Computed values

Crystal & Space group & System & Method & Result \\
\hline
Bi1 I1 O3 Te1 & P2₁/c & - & HSE06+D3 & unit cell dimension a 9.258 Å; b 7.130 Å; unit-cell edge length c 8.020 Å \\
Au5 Ba1 & P6/mmm & - & HSE06 & near-Fermi-level density of states (DOS, window half-width ≈ 0.2 eV) 0.307 states/eV per atom \\
Cl7 Mo2 O2 Tl1 & P1̄ & - & DD-RSH-CAM & calculated energy gap between occupied and unoccupied states 4.049 eV \\
Bi1 Pt1 Sb1(001) & P2₁3 & thickness t = 6.6 Å & r2SCAN & VBM depth below vacuum 4.51 eV \\
Cs4H2FBr & Pmmm & - & HSE06 & conduction-band effective mass 0.67 mₑ \\
Al1 Ca1 Cu2(112̄0) & R3m & thickness t = 8.3 Å & HSE12s & calculated bandgap 0.00 eV \\
TaTi2O6 & P-31m & - & r2SCAN & near-Fermi-level density of states (DOS, window half-width ≈ 0.2 eV) 0.471 states/eV per atom; near-EF spin polarization 89.98 %; maximum site-projected spin moment 0.351 Bohr magnetons \\
Mo2 V1(001) & C2/m & thickness t = 8.7 Å & r²SCAN+rVV10 & near-Fermi-level density of states (DOS, window half-width ≈ 0.2 eV) 0.721 states/eV per atom \\
TiGeO4 & Pmmm & Cl substituting for O (next to 1 Ge and 2 Ti), 1 in 24 & HSE06 & calculated largest energy gap near the Fermi level 1.689 eV; calculated energy gap between occupied and unoccupied states 1.528 eV; cell spin magnetic moment 1 Bohr magnetons; maximum site-projected spin moment 0.512 Bohr magnetons \\
Ir5Co & P2/m & - & TPSS & near-Fermi-level density of states (DOS, window half-width ≈ 0.4 eV) 1.177 states/eV per atom \\
Ag1 Al7 Ca2 & C222 & - & PBEsol & near-Fermi-level density of states (DOS, window half-width ≈ 0.4 eV) 0.281 states/eV per atom \\
Po3 Ra2 Sr1(101̄0) & P3̄m1 & thickness t = 17.4 Å & r2SCAN & γ_surf 0.62 J m⁻² \\
N2 S2 Sr5(010) & C2/m & thickness t = 9.7 Å & r2SCAN & γ_surf 0.65 J m⁻² \\
Gd1 Pt1 Si1(100) & I4₁md & thickness t = 8.2 Å & PBEsol & average nearest-neighbor distance 2.545 Å; distance between the top and bottom atomic planes of the slab 6.376 Å; shortest interatomic distance d_min 2.306 Å \\
Zr5Se7O & R3m & - & MACE-MPA-0 (machine-learned potential) & polycrystalline shear modulus in the Voigt-Reuss-Hill approximation 32.40 GPa; polycrystalline Young's modulus (Hill) 81.47 GPa; Γ-point frequency of the computational cell's topmost phonon branch 348.9 cm^-1; energy of mixing ΔE_mix (reference states: Zr₅O₈ and Zr₅Se₈, both in space group R3̄m) 9.276 meV per atom; ν_VRH 0.257; vL (polycrystal) 4.227 km/s \\
Cu3 Mo1 Te4 & P4̄3m & Se replacing Te, 1 of 16 replaced & PBEsol & substitution energy -0.40 eV \\